DFT results

S phase (MgCuAl2) by r2SCAN meta-GGA → bulk modulus 87 GPa
VMo2O6 [#136] by r2SCAN+rVV10 → bulk modulus 271 GPa
ZnZr8N4 [#87] by r2SCAN meta-GGA → bulk modulus 145 GPa
ordered MgSe0.5S0.5 [#115] by r2SCAN meta-GGA → bulk modulus 55 GPa
CoTeO3 [Pnma] by r2SCAN+U → bulk modulus 100 GPa
Ga8GeO14 [#26] by r2SCAN meta-GGA → bulk modulus 114 GPa
La2SnTe [Cmcm] by r2SCAN meta-GGA → bulk modulus 56 GPa
CdZr6N4 [#63] by r2SCAN meta-GGA → bulk modulus 185 GPa
LaAg4Ga2 [#65] by r2SCAN meta-GGA → bulk modulus 86 GPa
LiPd5Cu2 [I4/mmm] by r2SCAN meta-GGA → bulk modulus 155 GPa
Si2Te3 (silicon telluride) [#162] by r2SCAN+rVV10 → bulk modulus 32 GPa
Ba2Sb2O7 [Cmcm] by r2SCAN meta-GGA → bulk modulus 110 GPa
KV3O7 [#59] by r2SCAN+U → bulk modulus 34 GPa
Sc2ZrN3 [P-3m1] by r2SCAN meta-GGA → bulk modulus 229 GPa
CuNiS2 [#160] by r2SCAN+rVV10 → bulk modulus 105 GPa
CsNb6S8 [P-3] by r2SCAN meta-GGA → bulk modulus 100 GPa
Eu7Er8VTe16 [#166] by r2SCAN+rVV10 → bulk modulus 53 GPa
Y5Ag2Bi [I4/mcm] by r2SCAN+rVV10 → bulk modulus 62 GPa
CaAgAsO4 [Pnma] by r2SCAN meta-GGA → bulk modulus 82 GPa
HfTaRe [#74] by r2SCAN meta-GGA → bulk modulus 219 GPa
PdF3 [P321] by r2SCAN meta-GGA → bulk modulus 26 GPa
Y2Pt7Ga12 [#174] by r2SCAN meta-GGA → bulk modulus 135 GPa
CuV5O12 [#5] by r2SCAN+U → bulk modulus 72 GPa
MgZr4N5 [#87] by DFT (PBEsol) → bulk modulus 246 GPa